Simulation summary

According to r2SCAN+U, Fe$_{4}$MnCdO$_{8}$ (F$\bar{4}$3m) has a ΔE = E(FM) − E(lowest order, noncollinear included) of 90 meV per magnetic atom.